Relaxed structures from a DFT study of SF6 adsorbed on fluorinated wurtzite ZnO(10-10), with 11.9 F per nm²

They can include metastable forms and reference structures, such as a clean host or a free molecule. Learned potentials proposed many of the starting structures, and made any amorphous part.

A slab (F38O48SZn64), relaxed in r2SCAN+rVV10 with the first 72 atoms held:
151
Lattice="12.9027 0 0 0 10.3924 0 0 0 34" pbc="T T F"
F 0.228 5.084 5
F 6.679 5.086 5.002
F 0.231 10.291 5
F 6.679 10.28 5.001
F 3.348 4.795 5.56
F 9.8 4.792 5.567
F 3.35 9.99 5.565
F 9.803 9.985 5.575
Zn 5.143 0.086 6.165
Zn 11.598 0.092 6.163
Zn 5.142 5.278 6.165
Zn 11.596 5.282 6.166
Zn 1.609 5.006 6.352
Zn 8.059 5.004 6.354
Zn 1.609 10.204 6.354
Zn 8.057 10.197 6.355
O 4.894 1.881 6.752
O 11.345 1.885 6.753
O 4.891 7.072 6.755
O 11.343 7.074 6.755
F 1.657 1.815 6.924
F 8.106 1.809 6.923
F 1.655 7.01 6.924
F 8.105 7.008 6.924
Zn 6.365 2.623 7.646
Zn 12.816 2.628 7.646
O 0.067 4.546 7.565
O 6.515 4.541 7.564
Zn 6.362 7.818 7.645
Zn 12.815 7.821 7.645
O 0.065 9.74 7.562
O 6.511 9.736 7.564
Zn 3.394 2.386 7.68
Zn 9.843 2.387 7.68
Zn 3.392 7.582 7.68
Zn 9.842 7.583 7.68
F 2.96 4.326 7.984
F 9.396 4.321 7.989
F 2.952 9.521 7.987
F 9.393 9.515 7.994
Zn 0.012 5.168 9.414
Zn 6.463 5.165 9.413
Zn 0.011 10.362 9.412
Zn 6.462 10.361 9.413
O 0.015 1.943 9.505
O 6.466 1.941 9.506
O 0.015 7.141 9.506
O 6.466 7.138 9.506
O 3.229 1.921 9.574
O 9.68 1.92 9.573
O 3.228 7.118 9.574
O 9.68 7.115 9.574
Zn 3.212 5.186 9.766
Zn 9.664 5.185 9.766
Zn 3.213 10.382 9.767
Zn 9.664 10.382 9.767
Zn 1.595 2.583 10.441
Zn 4.875 2.57 10.447
Zn 8.046 2.583 10.441
Zn 11.327 2.569 10.447
Zn 1.595 7.781 10.441
Zn 4.876 7.765 10.447
Zn 8.047 7.78 10.441
Zn 11.326 7.766 10.447
O 1.552 4.545 10.519
O 4.884 4.542 10.481
O 8.002 4.544 10.52
O 11.336 4.541 10.481
O 1.551 9.742 10.519
O 4.884 9.737 10.481
O 8.002 9.741 10.52
O 11.336 9.738 10.481
O 1.549 1.961 12.31
O 4.892 1.953 12.343
O 8.004 1.963 12.311
O 11.343 1.956 12.345
Zn 4.905 5.178 12.345
O 11.346 7.147 12.342
O 1.55 7.16 12.31
O 4.892 7.152 12.343
O 7.998 7.155 12.306
Zn 4.902 10.37 12.347
Zn 11.358 10.375 12.346
Zn 8.02 -0.001 12.375
Zn 1.57 5.197 12.374
Zn 8.024 5.191 12.379
Zn 11.353 5.17 12.35
Zn 1.569 10.39 12.376
Zn 3.215 2.603 13.047
Zn 9.667 7.799 13.035
Zn 9.668 2.597 13.065
Zn 3.216 7.797 13.053
O 3.236 4.54 13.208
O 9.687 4.535 13.22
O 3.234 9.735 13.214
O 9.688 9.734 13.201
O 0.013 4.546 13.331
O 6.459 4.551 13.334
O 6.459 9.744 13.332
O 0.009 9.75 13.338
Zn 0.016 2.576 13.427
Zn 6.466 2.581 13.419
Zn 0.014 7.78 13.423
Zn 6.468 7.773 13.424
F 2.956 1.749 14.83
F 9.417 1.723 14.841
F 2.971 6.938 14.834
F 9.386 6.944 14.808
Zn 3.4 4.991 15.103
Zn 9.847 5.011 15.117
Zn 3.396 10.196 15.108
Zn 9.852 10.17 15.101
Zn 6.364 0.041 15.185
Zn 12.807 0.034 15.199
Zn 6.351 5.234 15.19
Zn 12.826 5.245 15.179
O 0.06 1.953 15.278
O 6.521 1.959 15.267
O 0.082 7.159 15.269
O 6.506 7.151 15.274
F 8.111 9.594 15.847
F 1.667 4.419 15.877
F 8.109 4.438 15.879
F 1.665 9.627 15.889
O 4.876 4.479 16.067
O 11.342 4.517 16.059
O 4.88 9.705 16.069
O 11.331 9.655 16.058
Zn 1.613 2.425 16.47
Zn 8.055 2.439 16.465
Zn 1.622 7.626 16.47
Zn 8.066 7.611 16.465
Zn 5.137 2.689 16.66
Zn 11.601 2.731 16.663
Zn 5.148 7.914 16.66
Zn 11.596 7.874 16.677
F 9.806 7.315 17.228
F 3.347 2.196 17.262
F 9.791 2.315 17.256
F 3.358 7.422 17.263
F 6.676 2.511 17.825
F 0.238 2.56 17.826
F 0.243 7.706 17.827
F 6.696 7.756 17.822
F 9.35 10.058 18.315
F 11.261 0.635 18.954
F 10.934 8.866 19.339
S 10.142 10.189 19.682
F 9.357 1.115 20.004
F 9.032 9.339 20.394
F 10.928 10.311 21.034

A slab (F38O48SZn64), relaxed in r2SCAN+rVV10 with the first 72 atoms held:
151
Lattice="12.9027 0 0 0 10.3924 0 0 0 34" pbc="T T F"
F 0.228 5.084 5
F 6.679 5.086 5.002
F 0.231 10.291 5
F 6.679 10.28 5.001
F 3.348 4.795 5.56
F 9.8 4.792 5.567
F 3.35 9.99 5.565
F 9.803 9.985 5.575
Zn 5.143 0.086 6.165
Zn 11.598 0.092 6.163
Zn 5.142 5.278 6.165
Zn 11.596 5.282 6.166
Zn 1.609 5.006 6.352
Zn 8.059 5.004 6.354
Zn 1.609 10.204 6.354
Zn 8.057 10.197 6.355
O 4.894 1.881 6.752
O 11.345 1.885 6.753
O 4.891 7.072 6.755
O 11.343 7.074 6.755
F 1.657 1.815 6.924
F 8.106 1.809 6.923
F 1.655 7.01 6.924
F 8.105 7.008 6.924
Zn 6.365 2.623 7.646
Zn 12.816 2.628 7.646
O 0.067 4.546 7.565
O 6.515 4.541 7.564
Zn 6.362 7.818 7.645
Zn 12.815 7.821 7.645
O 0.065 9.74 7.562
O 6.511 9.736 7.564
Zn 3.394 2.386 7.68
Zn 9.843 2.387 7.68
Zn 3.392 7.582 7.68
Zn 9.842 7.583 7.68
F 2.96 4.326 7.984
F 9.396 4.321 7.989
F 2.952 9.521 7.987
F 9.393 9.515 7.994
Zn 0.012 5.168 9.414
Zn 6.463 5.165 9.413
Zn 0.011 10.362 9.412
Zn 6.462 10.361 9.413
O 0.015 1.943 9.505
O 6.466 1.941 9.506
O 0.015 7.141 9.506
O 6.466 7.138 9.506
O 3.229 1.921 9.574
O 9.68 1.92 9.573
O 3.228 7.118 9.574
O 9.68 7.115 9.574
Zn 3.212 5.186 9.766
Zn 9.664 5.185 9.766
Zn 3.213 10.382 9.767
Zn 9.664 10.382 9.767
Zn 1.595 2.583 10.441
Zn 4.875 2.57 10.447
Zn 8.046 2.583 10.441
Zn 11.327 2.569 10.447
Zn 1.595 7.781 10.441
Zn 4.876 7.765 10.447
Zn 8.047 7.78 10.441
Zn 11.326 7.766 10.447
O 1.552 4.545 10.519
O 4.884 4.542 10.481
O 8.002 4.544 10.52
O 11.336 4.541 10.481
O 1.551 9.742 10.519
O 4.884 9.737 10.481
O 8.002 9.741 10.52
O 11.336 9.738 10.481
O 1.548 1.961 12.309
O 4.89 1.952 12.343
O 8.004 1.962 12.312
O 11.342 1.956 12.345
Zn 4.903 5.177 12.346
O 11.345 7.146 12.342
O 1.55 7.16 12.31
O 4.89 7.151 12.343
O 7.996 7.154 12.306
Zn 4.9 10.369 12.347
Zn 11.357 10.375 12.346
Zn 1.569 5.196 12.374
Zn 8.023 5.191 12.379
Zn 11.352 5.169 12.351
Zn 1.568 10.39 12.377
Zn 8.018 10.391 12.376
Zn 3.214 2.601 13.048
Zn 9.665 7.797 13.035
Zn 9.667 2.597 13.065
Zn 3.215 7.796 13.055
O 3.234 4.539 13.209
O 9.686 4.535 13.221
O 3.232 9.734 13.215
O 9.688 9.733 13.2
O 0.011 4.546 13.332
O 6.458 4.55 13.335
O 0.008 9.75 13.339
O 6.457 9.743 13.331
Zn 0.015 2.576 13.427
Zn 6.465 2.58 13.418
Zn 0.014 7.779 13.423
Zn 6.466 7.772 13.424
F 2.953 1.749 14.831
F 9.417 1.724 14.842
F 2.967 6.936 14.836
F 9.384 6.944 14.809
Zn 3.395 4.987 15.105
Zn 9.844 5.011 15.118
Zn 3.393 10.197 15.109
Zn 9.851 10.169 15.099
Zn 6.362 0.04 15.183
Zn 12.804 0.034 15.2
Zn 6.346 5.231 15.19
Zn 12.823 5.243 15.181
O 0.057 1.953 15.278
O 6.519 1.958 15.267
O 6.501 7.148 15.273
O 0.078 7.158 15.27
F 8.108 9.588 15.835
F 1.663 4.416 15.882
F 8.106 4.439 15.881
F 1.661 9.629 15.891
O 4.872 4.476 16.067
O 11.339 4.516 16.06
O 4.878 9.705 16.069
O 11.328 9.658 16.062
Zn 1.606 2.421 16.474
Zn 8.051 2.44 16.466
Zn 1.617 7.627 16.471
Zn 8.063 7.609 16.462
Zn 5.132 2.686 16.66
Zn 11.594 2.728 16.661
Zn 5.144 7.913 16.659
Zn 11.591 7.874 16.675
F 9.802 7.314 17.229
F 3.341 2.194 17.264
F 9.786 2.31 17.259
F 3.354 7.426 17.264
F 0.226 2.539 17.829
F 6.671 2.507 17.826
F 0.236 7.709 17.828
F 6.693 7.759 17.82
F 9.313 10.045 18.278
F 11.094 0.688 19.142
F 10.89 8.882 19.347
S 9.983 10.122 19.712
F 9.083 0.967 20.057
F 8.881 9.15 20.264
F 10.644 10.191 21.133

A slab (F38O48SZn64), relaxed in r2SCAN+rVV10 with the first 72 atoms held:
151
Lattice="12.9027 0 0 0 10.3924 0 0 0 34" pbc="T T F"
F 0.228 5.084 5
F 6.679 5.086 5.002
F 0.231 10.291 5
F 6.679 10.28 5.001
F 3.348 4.795 5.56
F 9.8 4.792 5.567
F 3.35 9.99 5.565
F 9.803 9.985 5.575
Zn 5.143 0.086 6.165
Zn 11.598 0.092 6.163
Zn 5.142 5.278 6.165
Zn 11.596 5.282 6.166
Zn 1.609 5.006 6.352
Zn 8.059 5.004 6.354
Zn 1.609 10.204 6.354
Zn 8.057 10.197 6.355
O 4.894 1.881 6.752
O 11.345 1.885 6.753
O 4.891 7.072 6.755
O 11.343 7.074 6.755
F 1.657 1.815 6.924
F 8.106 1.809 6.923
F 1.655 7.01 6.924
F 8.105 7.008 6.924
Zn 6.365 2.623 7.646
Zn 12.816 2.628 7.646
O 0.067 4.546 7.565
O 6.515 4.541 7.564
Zn 6.362 7.818 7.645
Zn 12.815 7.821 7.645
O 0.065 9.74 7.562
O 6.511 9.736 7.564
Zn 3.394 2.386 7.68
Zn 9.843 2.387 7.68
Zn 3.392 7.582 7.68
Zn 9.842 7.583 7.68
F 2.96 4.326 7.984
F 9.396 4.321 7.989
F 2.952 9.521 7.987
F 9.393 9.515 7.994
Zn 0.012 5.168 9.414
Zn 6.463 5.165 9.413
Zn 0.011 10.362 9.412
Zn 6.462 10.361 9.413
O 0.015 1.943 9.505
O 6.466 1.941 9.506
O 0.015 7.141 9.506
O 6.466 7.138 9.506
O 3.229 1.921 9.574
O 9.68 1.92 9.573
O 3.228 7.118 9.574
O 9.68 7.115 9.574
Zn 3.212 5.186 9.766
Zn 9.664 5.185 9.766
Zn 3.213 10.382 9.767
Zn 9.664 10.382 9.767
Zn 1.595 2.583 10.441
Zn 4.875 2.57 10.447
Zn 8.046 2.583 10.441
Zn 11.327 2.569 10.447
Zn 1.595 7.781 10.441
Zn 4.876 7.765 10.447
Zn 8.047 7.78 10.441
Zn 11.326 7.766 10.447
O 1.552 4.545 10.519
O 4.884 4.542 10.481
O 8.002 4.544 10.52
O 11.336 4.541 10.481
O 1.551 9.742 10.519
O 4.884 9.737 10.481
O 8.002 9.741 10.52
O 11.336 9.738 10.481
O 1.553 1.963 12.311
O 4.892 1.957 12.345
O 8.001 1.961 12.31
O 11.343 1.953 12.343
Zn 11.356 5.178 12.345
O 4.896 7.147 12.343
O 1.547 7.155 12.305
O 8.003 7.16 12.31
O 11.344 7.152 12.343
Zn 4.907 10.375 12.346
Zn 11.354 10.37 12.348
Zn 1.569 0 12.375
Zn 1.574 5.191 12.379
Zn 4.902 5.17 12.35
Zn 8.021 5.197 12.374
Zn 8.021 10.39 12.377
Zn 9.667 2.603 13.047
Zn 3.216 7.798 13.035
Zn 3.217 2.597 13.065
Zn 9.668 7.797 13.054
O 3.236 4.536 13.221
O 9.688 4.54 13.208
O 3.237 9.734 13.201
O 9.686 9.736 13.215
O 6.464 4.545 13.332
O 0.009 4.552 13.334
O 0.009 9.745 13.332
O 6.461 9.751 13.339
Zn 0.015 2.582 13.418
Zn 6.467 2.575 13.428
Zn 0.017 7.774 13.424
Zn 6.467 7.781 13.422
F 2.965 1.723 14.842
F 9.407 1.75 14.83
F 2.936 6.945 14.809
F 9.424 6.938 14.835
Zn 3.397 5.012 15.117
Zn 9.853 4.99 15.103
Zn 3.401 10.169 15.101
Zn 9.848 10.197 15.108
Zn 6.355 0.035 15.2
Zn 12.817 0.042 15.185
Zn 6.377 5.245 15.179
Zn 12.803 5.235 15.19
O 0.071 1.96 15.266
O 6.512 1.954 15.279
O 0.055 7.151 15.274
O 6.535 7.159 15.269
F 1.66 9.595 15.849
F 1.658 4.441 15.879
F 8.12 4.419 15.877
F 8.116 9.63 15.89
O 4.892 4.522 16.061
O 11.329 4.479 16.067
O 4.88 9.654 16.057
O 11.333 9.706 16.069
Zn 1.604 2.442 16.464
Zn 8.066 2.425 16.47
Zn 1.615 7.611 16.465
Zn 8.074 7.627 16.47
Zn 5.152 2.735 16.664
Zn 11.59 2.689 16.66
Zn 5.145 7.873 16.675
Zn 11.6 7.915 16.66
F 3.355 7.317 17.23
F 9.8 2.195 17.263
F 3.341 2.321 17.255
F 9.81 7.426 17.264
F 0.226 2.511 17.825
F 6.692 2.564 17.826
F 6.694 7.706 17.827
F 0.245 7.756 17.822
F 2.897 10.07 18.321
F 4.819 0.64 18.941
F 4.482 8.875 19.34
S 3.701 10.204 19.681
F 2.925 1.136 20.002
F 2.591 9.364 20.406
F 4.498 10.329 21.026

A slab (F38O48SZn64), relaxed in r2SCAN+rVV10 with the first 72 atoms held:
151
Lattice="12.9027 0 0 0 10.3924 0 0 0 34" pbc="T T F"
F 0.228 5.084 5
F 6.679 5.086 5.002
F 0.231 10.291 5
F 6.679 10.28 5.001
F 3.348 4.795 5.56
F 9.8 4.792 5.567
F 3.35 9.99 5.565
F 9.803 9.985 5.575
Zn 5.143 0.086 6.165
Zn 11.598 0.092 6.163
Zn 5.142 5.278 6.165
Zn 11.596 5.282 6.166
Zn 1.609 5.006 6.352
Zn 8.059 5.004 6.354
Zn 1.609 10.204 6.354
Zn 8.057 10.197 6.355
O 4.894 1.881 6.752
O 11.345 1.885 6.753
O 4.891 7.072 6.755
O 11.343 7.074 6.755
F 1.657 1.815 6.924
F 8.106 1.809 6.923
F 1.655 7.01 6.924
F 8.105 7.008 6.924
Zn 6.365 2.623 7.646
Zn 12.816 2.628 7.646
O 0.067 4.546 7.565
O 6.515 4.541 7.564
Zn 6.362 7.818 7.645
Zn 12.815 7.821 7.645
O 0.065 9.74 7.562
O 6.511 9.736 7.564
Zn 3.394 2.386 7.68
Zn 9.843 2.387 7.68
Zn 3.392 7.582 7.68
Zn 9.842 7.583 7.68
F 2.96 4.326 7.984
F 9.396 4.321 7.989
F 2.952 9.521 7.987
F 9.393 9.515 7.994
Zn 0.012 5.168 9.414
Zn 6.463 5.165 9.413
Zn 0.011 10.362 9.412
Zn 6.462 10.361 9.413
O 0.015 1.943 9.505
O 6.466 1.941 9.506
O 0.015 7.141 9.506
O 6.466 7.138 9.506
O 3.229 1.921 9.574
O 9.68 1.92 9.573
O 3.228 7.118 9.574
O 9.68 7.115 9.574
Zn 3.212 5.186 9.766
Zn 9.664 5.185 9.766
Zn 3.213 10.382 9.767
Zn 9.664 10.382 9.767
Zn 1.595 2.583 10.441
Zn 4.875 2.57 10.447
Zn 8.046 2.583 10.441
Zn 11.327 2.569 10.447
Zn 1.595 7.781 10.441
Zn 4.876 7.765 10.447
Zn 8.047 7.78 10.441
Zn 11.326 7.766 10.447
O 1.552 4.545 10.519
O 4.884 4.542 10.481
O 8.002 4.544 10.52
O 11.336 4.541 10.481
O 1.551 9.742 10.519
O 4.884 9.737 10.481
O 8.002 9.741 10.52
O 11.336 9.738 10.481
O 1.55 1.959 12.31
O 4.895 1.957 12.345
O 8.003 1.963 12.31
O 11.345 1.956 12.345
Zn 4.902 5.174 12.348
Zn 11.357 5.174 12.347
O 4.893 7.15 12.344
O 11.343 7.149 12.343
O 1.549 7.156 12.309
O 8.002 7.16 12.31
Zn 4.91 10.374 12.343
Zn 11.35 10.373 12.345
Zn 8.021 -0.001 12.376
Zn 1.57 5.193 12.377
Zn 8.021 5.197 12.374
Zn 1.569 10.387 12.377
Zn 3.215 2.596 13.054
Zn 9.668 2.604 13.05
Zn 3.215 7.796 13.05
Zn 9.668 7.798 13.051
O 3.235 4.534 13.212
O 9.685 4.542 13.209
O 3.242 9.734 13.197
O 9.684 9.736 13.213
O 0.01 4.545 13.335
O 6.462 4.554 13.336
O 0.002 9.744 13.325
O 6.462 9.75 13.339
Zn 0.018 2.576 13.427
Zn 6.469 2.584 13.422
Zn 0.015 7.774 13.425
Zn 6.466 7.779 13.422
F 2.954 1.737 14.835
F 9.416 1.75 14.833
F 2.954 6.932 14.828
F 9.411 6.944 14.834
Zn 3.396 4.989 15.108
Zn 9.846 4.997 15.104
Zn 3.409 10.188 15.092
Zn 9.849 10.195 15.106
Zn 6.363 0.046 15.194
Zn 12.81 0.038 15.181
Zn 6.365 5.248 15.187
Zn 12.809 5.226 15.191
O 0.072 1.954 15.279
O 6.525 1.963 15.271
O 0.056 7.143 15.271
O 6.521 7.165 15.273
F 1.66 9.563 15.767
F 1.662 4.423 15.883
F 8.114 4.429 15.884
F 8.117 9.63 15.887
O 4.886 4.508 16.065
O 11.324 4.485 16.063
O 4.88 9.702 16.073
O 11.331 9.694 16.066
Zn 1.611 2.424 16.487
Zn 8.07 2.43 16.472
Zn 1.61 7.617 16.464
Zn 8.065 7.632 16.474
Zn 5.156 2.718 16.656
Zn 11.591 2.697 16.661
Zn 5.143 7.91 16.664
Zn 11.592 7.901 16.653
F 9.802 2.204 17.266
F 3.361 2.259 17.255
F 3.35 7.415 17.254
F 9.802 7.415 17.263
F 6.689 2.536 17.826
F 0.225 2.557 17.834
F 0.232 7.743 17.819
F 6.683 7.741 17.827
F 1.777 0.025 18.274
F 3.81 10.366 19.186
F 2.339 8.774 19.667
F 2.345 1.516 19.835
S 2.344 10.341 19.761
F 0.873 10.314 20.307
F 2.906 10.261 21.223
